First-principles data

Sc2Rh4Pt2B (I4/mmm), (101) surface, 18.4 Å film by r²SCAN+SOC (remark: doubtful: it includes the strain energy of another functional's geometry) → γ_surf 2.2 J m-2
Cu2CaSi (P6_3/mmc), Ag dopant on a Cu site (AgCu), 1 in 16 by HSE (remark: doubtful) → density of states N(E) averaged over approximately EF ± 0.4 eV 0.246 states/eV per atom
BiPd5Se2, two-dimensional (2D) nanosheet by HSE → work function Φ 5.1 eV
CaNi2SiAs (I4mm), P substituting for As, 1 in 5 by optB86b-vdW → density of states N(E) averaged over approximately EF ± 0.4 eV 0.608 states/eV per atom
WCoLaNaO6 (P2_1/m) by SOGGA → highest spin moment of any atom 2.557 Bohr magnetons
Mo2WTaN4 (C2), neutral C interstitial defect (C_i), 24-atom cell by GGA-PBEsol → density of states N(E) averaged over approximately EF ± 0.4 eV 0.399 states/eV per atom
TaNb2MoC2 (P3m1) by r²SCAN+SOC → density of states N(E) averaged over approximately EF ± 0.4 eV 0.355 states/eV per atom
AlInPSb (P2_1/m), neutral P on the Sb site (PSb), 32-atom cell by LDA → density of states N(E) averaged over approximately EF ± 0.4 eV 0.314 states/eV per atom
Pd5Fe3 (P4/mmm), (110)-oriented surface, 7.6 Å film by HSEsol → magnetization M 1.5 μ_B/atom
In3GaAl2N6 (C2) by HSE → length of lattice vector a 10.40 angstrom, unit cell dimension b 4.685 angstrom, c-axis length 6.662 angstrom, density ρ 5.938 g/cm³, mean nearest-neighbour distance 1.963 angstrom, angle between the a and c axes of the conventional cell 107.9 deg
LaRuFeSi2 (I-4m2) by GGA-PBEsol (remark: without LO-TO splitting) → ω_max(Γ) 439 cm⁻¹
Y3Au2Ge4 (C2/m), (110) surface, 8.0 Å film by GGA-PBEsol → work function Φ 3.6 eV
Pd9ZrSb2 (P4/mmm), neutral Zr on the Sb site (ZrSb), 24-atom cell, from the pure elements by HSE (remark: doubtful: it includes the strain energy of another functional's geometry) → formation enthalpy -1.7 eV
SnIrBaGe (P4/nmm), (100)-oriented surface, 6.3 Å film by r²SCAN (remark: doubtful) → density of states N(E) averaged over approximately EF ± 0.2 eV 0.493 states/eV per atom
NbSr6O8 (I4/mmm), N dopant on an O site (NO) (6-fold site), 1 in 16 by r²SCAN+D3(BJ) → density of states N(E) averaged over approximately EF ± 0.4 eV 0.411 states/eV per atom
NaO2Cl (C2/c), (100)-oriented surface, 5.8 Å film by r²SCAN → E_vac − E_CBM 2.0 eV